DFT results

crystal & symmetry & system & functional & remark & result \\
\hline
Ir-Pt-Ni compound IrPt$_{4}$Ni$_{3}$ & I4/mmm & - & MACE-MPA-0 (machine-learned potential) & - & softest optical mode frequency at q = 0 (negative if unstable) 80.47 cm^-1 \\
Cr-Ni compound Cr$_{8}$Ni & I4/mmm & - & DFT-PBEsol & - & softest optical mode frequency at q = 0 (negative if unstable) 123.8 cm^-1 \\
C$_{7}$H$_{10}$O$_{5}$ & P1 & external pressure of 3 GPa & rVV10 & - & softest optical mode frequency at q = 0 (negative if unstable) 98.82 cm^-1 \\
BeHg3STe3 & Amm2 & - & PET-OMat-S (machine-learned potential) & - & softest optical mode frequency at q = 0 (negative if unstable) 18.40 cm^-1 \\
LaAlHfO$_{5}$ (lanthanum aluminum hafnium oxide) & C2/c & - & MACE-MPA-0 (machine-learned potential) & - & softest optical mode frequency at q = 0 (negative if unstable) 53.08 cm^-1 \\
Sc-Ni-Ga compound ScNi$_{3}$Ga$_{2}$ & P6$_{3}$/mmc & - & DFT-HSE06 & - & softest optical mode frequency at q = 0 (negative if unstable) 78.77 cm^-1 \\
Y-Zn-Cu compound Y$_{2}$Zn$_{2}$Cu & C2/m & - & DFT-PBEsol & - & softest optical mode frequency at q = 0 (negative if unstable) 69.15 cm^-1 \\
C$_{22}$H$_{24}$O$_{4}$ & P$\bar{1}$ & - & r2SCAN+D3(BJ) & - & softest optical mode frequency at q = 0 (negative if unstable) 11.41 cm^-1 \\
InAl$_{2}$P$_{2}$Sb & Cm & - & DFT-PBEsol & - & softest optical mode frequency at q = 0 (negative if unstable) 65.07 cm^-1 \\
O3-NaCoO2 & R-3m & - & PET-MAD-S 1.6+D3(BJ) (machine-learned potential) & - & softest optical mode frequency at q = 0 (negative if unstable) 209.9 cm^-1 \\
W-Co-Ni-Cu compound WCoNiCu & Pmmm & - & DFT-HSE06 & - & softest optical mode frequency at q = 0 (negative if unstable) 81.48 cm^-1 \\
Fe-Rh-In compound FeRh$_{2}$In & P4/mmm & - & DFT-PBEsol & - & softest optical mode frequency at q = 0 (negative if unstable) 135.2 cm^-1 \\
Mo-Ir-Co compound MoIr$_{3}$Co$_{2}$ & C2/m & - & MACE-MPA-0 (machine-learned potential) & - & softest optical mode frequency at q = 0 (negative if unstable) 76.39 cm^-1 \\
Hf-Ru-Au compound Hf$_{8}$Ru$_{3}$Au & P4/mmm & - & DFT-HSE06 & - & softest optical mode frequency at q = 0 (negative if unstable) 36.40 cm^-1 \\
C2H2N6O4 & P21/c & - & SevenNet-0+D3(BJ) (machine-learned potential) & doubtful: it relaxed to a cell whose proportions differ from the given one's by over 8% & softest optical mode frequency at q = 0 (negative if unstable) 36.96 cm^-1 \\
In$_{8}$P$_{7}$As & Fmm2 & - & GFN1-xTB (tight binding) & - & softest optical mode frequency at q = 0 (negative if unstable) 45.41 cm^-1 \\
Hf$_{4}$CrC$_{2}$Te & P$\bar{6}$m2 & - & PET-OMat-S (machine-learned potential) & - & softest optical mode frequency at q = 0 (negative if unstable) 50.66 cm^-1 \\
SrCaZr$_{2}$O$_{6}$ (strontium calcium zirconium oxide) & P4/mmm & - & MACE-MPA-0 (machine-learned potential) & - & softest optical mode frequency at q = 0 (negative if unstable) -144.2 cm^-1 \\
Mg$_{2}$AgAlTe$_{4}$ (magnesium silver aluminum telluride) & I$\bar{4}$2m & - & PET-OMAD-S (machine-learned potential) & - & softest optical mode frequency at q = 0 (negative if unstable) 40.36 cm^-1 \\
InGaCdO$_{4}$ (indium gallium cadmium oxide) & R3m & in the InGaZnO$_{4}$ lattice & DFT-PBEsol & - & softest optical mode frequency at q = 0 (negative if unstable) 48.92 cm^-1 \\
Sb3N5 & C2/c & - & DFT-PBEsol & - & softest optical mode frequency at q = 0 (negative if unstable) -216.2 cm^-1 \\
GeCO4 & I-4 & - & optB86b-vdW & - & softest optical mode frequency at q = 0 (negative if unstable) 203.6 cm^-1 \\
Hf3Rh & Cmcm & - & DFT-PBEsol & - & softest optical mode frequency at q = 0 (negative if unstable) 39.16 cm^-1 \\
Ag-Rh-Cu-Al compound Ag$_{3}$Rh$_{3}$Cu$_{6}$Al$_{4}$ & Cm & - & MACE-MPA-0 (machine-learned potential) & - & softest optical mode frequency at q = 0 (negative if unstable) 37.70 cm^-1 \\
Sc-Ag-Sn compound Sc$_{5}$Ag$_{4}$Sn & P4/mmm & - & PET-OMat-S (machine-learned potential) & - & softest optical mode frequency at q = 0 (negative if unstable) 45.91 cm^-1 \\
S & I4/mmm & external pressure of 2 GPa & DFT (LDA) & - & softest optical mode frequency at q = 0 (negative if unstable) 199.0 cm^-1 \\
NiZr$_{4}$N$_{5}$ (nickel zirconium nitride) & I4/m & - & DFT-PBEsol & - & softest optical mode frequency at q = 0 (negative if unstable) -115.4 cm^-1 \\
Li$_{3}$MgO (lithium magnesium oxide) & Pm$\bar{3}$m & - & DFT-HSE06 & - & softest optical mode frequency at q = 0 (negative if unstable) 159.5 cm^-1 \\
Ag-Al compound Ag$_{7}$Al & Fmmm & - & GFN1-xTB (tight binding) & - & softest optical mode frequency at q = 0 (negative if unstable) 54.15 cm^-1 \\
Sr$_{2}$NiTaO$_{6}$ (strontium nickel tantalum oxide) & Fm$\bar{3}$m & - & DFT-PBEsol & - & softest optical mode frequency at q = 0 (negative if unstable) -80.38 cm^-1; power reflection coefficient at 589 nm 14.55 %; RI at 589 nm 2.140; RI at 193 nm 1.443 \\
InB3AsSb3 & Pmm2 & - & PET-MAD-S 1.6 (machine-learned potential) & - & softest optical mode frequency at q = 0 (negative if unstable) 36.69 cm^-1 \\
Li2CuIn & F-43m & - & DFT-PBEsol & - & softest optical mode frequency at q = 0 (negative if unstable) 140.3 cm^-1 \\